Calculations on the reaction O-BF2* + H2O → O-BF(OH)* + HF (co-reactant's ligand exchange; following O-H* + BF3 → O-BF2* + HF; the grafted B is bonded to one O of the surface) on OH-terminated α-cristobalite SiO2(101) with 4.9 OH nm⁻² as single silanols (slab area 1.63 nm² per cell) with r2SCAN+rVV10 yield a TS bond length of the new B-O bond of 1.45 Å, a TS bond length of the new H-O bond of 1.00 Å, a TS bond length of the new H-F bond of 1.20 Å, an interatomic O-H distance at the TS for the shorter of two bonds that break of 1.15 Å, an interatomic O-H distance at the TS for the longer of two bonds that break of 1.71 Å and a saddle-point distance R(B···F) of the bond broken in the reaction of 1.70 Å.